LaNi2Al3 (P6/mmm) by v2-sregTM -> electronic DOS in a window of about ±0.4 eV centered on the Fermi energy 0.652 states/eV per atom